Task: estimate the r²SCAN result for ZnPt5 (space group No. 12).
Answer: ρ_calc 19.23 g/cm³, mean nearest-neighbour distance 2.716 Å, lattice parameter a 9.229 Å, b-axis lattice constant 2.758 Å, c-axis lattice parameter 7.805 Å and conventional-cell β 115.2 °

Task: estimate the r²SCAN result for HfPtNiGa (space group F-43m).
Answer: ρ_calc 13.68 g/cm³, mean nearest-neighbour distance 2.705 Å, lattice parameter a 6.247 Å and average distance from the Ga site to its 8 nearest neighbors 2.705 Å

Task: estimate the r²SCAN result for Cs4RbCuO2S (space group No. 123).
Answer: ρ_calc 3.998 g/cm³, mean nearest-neighbour distance 2.627 Å, lattice parameter a 5.849 Å, c-axis lattice parameter 9.041 Å and average distance from the S site to its 12 nearest neighbors 3.861 Å

Task: estimate the r²SCAN result for ZrTiAg (space group No. 129).
Answer: ρ_calc 7.175 g/cm³, mean nearest-neighbour distance 2.901 Å, lattice parameter a 3.107 Å, c-axis lattice parameter 11.84 Å and average distance from the Ag site to its 13 nearest neighbors 3.044 Å

Task: estimate the GGA-PBEsol result for Hf3TaRh4 (space group Cm).
Answer: ρ_calc 13.89 g/cm³, mean nearest-neighbour distance 2.653 Å, lattice parameter a 6.162 Å, b-axis lattice constant 8.777 Å, c-axis lattice parameter 5.320 Å and conventional-cell β 110.4 °

Q: What does r²SCAN give for Zr3Ge2Sn (space group No. 156)?
A: The ρ_calc is 6.301 g/cm³, the mean nearest-neighbour distance is 2.754 Å, the lattice parameter a is 4.584 Å, the c-axis lattice parameter is 15.57 Å and the average distance from the Zr site to its 4 nearest neighbors is 2.841 Å.

Q: What does r²SCAN give for AgCuAl2 (space group No. 139)?
A: The ρ_calc is 6.323 g/cm³, the mean nearest-neighbour distance is 2.735 Å, the lattice parameter a is 3.962 Å, the c-axis lattice parameter is 7.541 Å and the average distance from the Al site to its 12 nearest neighbors is 2.757 Å.

Task: estimate the GGA-PBEsol result for TiV2CN2 (space group Cm).
Answer: ρ_calc 5.860 g/cm³, mean nearest-neighbour distance 2.044 Å, lattice parameter a 7.164 Å, b-axis lattice constant 2.798 Å, c-axis lattice parameter 5.525 Å and conventional-cell β 103.8 °

Task: estimate the r²SCAN result for MgZrO3 (space group No. 148).
Answer: ρ_calc 4.680 g/cm³, mean nearest-neighbour distance 2.040 Å, lattice parameter a 5.335 Å, c-axis lattice parameter 14.12 Å and average distance from the Zr site to its 6 nearest neighbors 2.118 Å

Q: What does HSE06+D3 give for CAsO3 (space group R-3m)?
A: The ρ_calc is 3.894 g/cm³, the mean nearest-neighbour distance is 1.491 Å, the lattice parameter a is 4.740 Å, the c-axis lattice parameter is 17.74 Å and the average distance from the As site to its 6 nearest neighbors is 2.373 Å.

Q: What does r²SCAN give for MgIn5O8 (space group No. 216)?
A: The ρ_calc is 6.372 g/cm³, the mean nearest-neighbour distance is 2.135 Å, the lattice parameter a is 9.115 Å and the average nearest-neighbor distance around In (CN = 4) is 2.190 Å.

Q: What does HSE give for RbNaZnO2 (space group No. 15)?
A: The ρ_calc is 4.315 g/cm³, the mean nearest-neighbour distance is 2.243 Å, the lattice parameter a is 6.773 Å, the b-axis lattice constant is 10.03 Å, the c-axis lattice parameter is 5.552 Å and the conventional-cell β is 122.8 °.

Task: estimate the r²SCAN result for MgSc2CSn (space group P4/mmm).
Answer: ρ_calc 4.499 g/cm³, mean nearest-neighbour distance 2.415 Å, lattice parameter a 4.546 Å, c-axis lattice parameter 4.374 Å and average distance from the Sn site to its 12 nearest neighbors 3.174 Å

Task: estimate the GGA-PBEsol result for Pb5SSe2Te2 (space group R3m).
Answer: ρ_calc 8.277 g/cm³, mean nearest-neighbour distance 3.072 Å, lattice parameter a 4.382 Å, c-axis lattice parameter 53.61 Å and average distance from the Pb site to its 6 nearest neighbors 3.100 Å

Q: What does HSE give for ordered CsK0.5Rb0.5PtC2 (space group No. 8)?
A: The ρ_calc is 4.967 g/cm³, the mean nearest-neighbour distance is 2.192 Å, the lattice parameter a is 14.17 Å, the b-axis lattice constant is 5.534 Å, the c-axis lattice parameter is 9.587 Å and the conventional-cell β is 132.6 °.

Q: What does HSE give for AgIn2AlF6 (space group Fm-3m)?
A: The ρ_calc is 5.037 g/cm³, the mean nearest-neighbour distance is 2.131 Å, the lattice parameter a is 8.577 Å and the average distance from the In site to its 12 nearest neighbors is 3.050 Å.